Computed values

| Crystal | Space group | Case | Theory | Remark | Result |
|---|---|---|---|---|---|
| c-BAs | - | Cu on B's site, charge -2, no free-carrier scattering | r2SCAN + T-matrix and Boltzmann transport | this method missed its lab check on dopants that give free carriers | lattice thermal conductivity κL (300 K, 1e17 defects/cm³) 1420 W/(m K); lattice thermal conductivity at room temperature for a defect concentration of 1 × 10¹⁸ cm⁻³ 1180 W/(m K); lattice heat conductivity for 1 × 10¹⁹ defects per cubic centimeter at room temperature 534 W/(m K); lattice thermal conductivity at room temperature for a defect concentration of 1 × 10²⁰ cm⁻³ 150 W/(m K); 300 K lattice thermal conductivity at a defect density of 1E21 cm-3 53.1 W/(m K) |
| amorphous InGaZnO4 with 6.9 OH per nm² | - | reaction O-H* + O-AlEt2* → (O)2AlEt* + C2H6 (later ligand exchange; following O-H* + AlEt3 → O-AlEt2* + C2H6; the grafted Al is bonded to one O and one OH of the surface), 1.16 nm² cell | r2SCAN+rVV10 | one patch of a glass that a learned potential made; other bonds change too; the saddle covers only part of the step | d(H–C) at the TS (bond formed) 1.33 Å; R(O-H) in the transition-state geometry, bond broken 1.34 Å; R(Al-C) in the transition-state geometry, bond broken 2.14 Å; lower bound on the TS imaginary frequency 1033 cm^-1 |
| SiH3(NMe2) adsorbed on hydroxylated monoclinic HfO2(-111), with 2.3 terminal OH and 2.3 bridging OH per nm² | - | adsorbed without dissociation, 0.76/nm² | HSE06-D3//r2SCAN+rVV10 | not checked against measurements | adsorption energy (negative if bound) -1.71 eV |
| gaseous RhH(CO)2 | - | name: dicarbonylhydridorhodium | ωB97M-V//ωB97X-D3(BJ) | - | portion of the geometry-optimised anion's extra-electron orbital falling outside the shells occupied in the free atoms 12 %; r_rms of the extra electron's orbital in the relaxed anion 1.9 Å |
| silicon-rich hydrogenated amorphous silicon nitride (SiN:H) with 13% H (modelled as Si52N56H16) | - | reaction Si-H + HF → Si-F + H2 of one molecule with one Si-H bond, lowest found in a search over such bonds | r2SCAN+rVV10 | this method missed its lab check on reaction energies; the glass is a bond-switching model | reaction energy ΔE (from the isolated molecule and bare glass, byproduct released as gas, negative if favorable) -1.63 eV |
| reaction RuOF4(g) + 2 H2O(g) → Ru(s) + 3/2 O2(g) + 4 HF(g) | - | - | rev-vdW-DF2 | this method missed its lab check, putting depositions too far uphill | ZPE-uncorrected reaction energy (electronic energies only) 2.55 eV; free energy change of the reaction at 200 °C, 1 bar of each gas 0.82 eV; free energy change of the reaction at 300 °C, 1 bar of each gas 0.49 eV; free energy change of the reaction at 400 °C, 1 bar of each gas 0.16 eV |
| Si(001)-2×1 with all other surface sites capped by H | - | band of the Si-Cl stretch of Cl bonded to Si (mixed with the motion of the slab's own bonds; one mode per cell) at the reacting site before the step Cl* + H* → HCl(g) (with one atom from each of two neighbouring top atoms that aren't dimerised (SiH-Cl and SiH-H); each site atom also has an outer H), cell area 2.4 nm² | PBEsol | - | d_avg of the bonds involved in the stretching mode 2.078 Å |
| antipolar o-ZrO2 (011) film (Pbca, freestanding, 3 cation layers thick) | - | indexed with a = 10.1 Å, b = 5.3 Å, c = 5.1 Å, no adsorbates | r2SCAN+rVV10 | not checked against measurements | total energy of the corresponding bulk phase relative to the bulk m-phase (P21/c) 21.0 meV per cation |
| beta-Si3N4 | P63/m | interstitial O, net spin 0 μB at charge 0 and 1 μB at charge -1 | HISS | a lower electronic state was found; one charge is never the lowest (negative U); such values missed their lab check | relaxation energy in charge state 0, from the equilibrium geometry of charge state -1 3.21 eV; dimensionless Huang–Rhys coupling constant S for the defect relaxing in charge state 0 from its charge -1 geometry 32; effective phonon energy at charge 0, 0/-1 configuration coordinate 100 meV; effective phonon energy at charge -1, 0/-1 configuration coordinate 55 meV |
| alpha-Al2O3 | R-3c | P on Al's site, neutral, 1e20 defects/cm³ | HSE06 (partly with r2SCAN force constants) + T-matrix and Boltzmann transport | the same calculation in r2SCAN missed its lab check | mode-averaged phonon scattering rate at 2 THz due solely to defect-induced mass disorder 0.0016 ns⁻¹; mode-averaged phonon scattering rate at 3 THz due solely to defect-induced mass disorder 0.0091 ns⁻¹; mode-averaged phonon scattering rate at 4 THz due solely to defect-induced mass disorder 0.033 ns⁻¹; mode-averaged phonon scattering rate at 6 THz due solely to defect-induced mass disorder 0.30 ns⁻¹; mode-averaged phonon scattering rate at 8 THz due solely to defect-induced mass disorder 1.8 ns⁻¹; mode-averaged phonon scattering rate at 12 THz due solely to defect-induced mass disorder 2.4 ns⁻¹ |
| initially bare wurtzite ZnO(10-10) with 4.5 × 10¹⁴ O cm⁻² each replaced by 2 F | - | 1.34 nm² surface cell | HSE06//r2SCAN+rVV10 | - | HOMO level of the slab relative to vacuum -8.10 eV; conduction band minimum of the slab relative to vacuum -5.45 eV |
| HN(CH3)2 on the Ni/Si-terminated (111) surface of NiSi | - | - | optB88-vdW//rev-vdW-DF2 | the same calculation in rev-vdW-DF2 missed its lab check on binding energies | harmonic free energy of adsorption at 10 Pa and 200 °C -0.22 eV; harmonic free energy of adsorption at 10 Pa and 300 °C 0.04 eV; harmonic free energy of adsorption at 10 Pa and 400 °C 0.30 eV |
| the gas-phase ligand exchange Ir(acac)(CO)2 + SiH2Cl2 → IrH(CO)2 + SiHCl2OC(CH3)(CHC(CH3)(O)) | - | acac: acetylacetonate | PW6B95-D3(BJ)//ωB97X-D3(BJ) | not checked against measurements | ΔH_rxn at 298 K 105.9 kJ/mol |
| Hf-substituted wurtzite AlN (cation-site fraction 6.25%) with compensating cation vacancies (cation-site fraction 2.08%) | - | (0001)-oriented film at 0% biaxial strain, single Al44Hf3N48 special quasirandom structure, monodomain | PBEsol | the same calculation in r2SCAN+rVV10 missed its lab check | piezoelectric charge constant d33,f of a clamped film, perpendicular to the film plane 6.05 pm/V |
| In-Ga-Zn oxide (amorphous, 3:1:1 metal atomic ratio) | - | O atom (neighbours In at 2.01 Å (which has 5 O), In at 2.06 Å (5 O), In at 2.08 Å (6 O); 2.86 Å from the defect) at an O vacancy holding one H (charge +1; as H on metal; the missing O was bonded to 3 In; nearest metals In at 2.0 Å, In at 2.1 Å, In at 2.2 Å, In at 3.2 Å and Ga at 3.6 Å) | HSE06 on r2SCAN geometries | such values missed their lab check; a learned potential made the glass | nuclear quadrupole coupling constant C_Q of ¹⁷O 4.77 MHz; η (EFG) 0.69 |
| the coincidence interface of Ru(0001) with Si-terminated 3C-SiC(111) | - | matched at 4:3 surface cells, rotated by 30°, SiC strained by 1.4% and 1.4% | r2SCAN | not checked against measurements; an idealized interface | work of cleaving inside the Ru, leaving its interfacial layer attached 5.15 J/m² |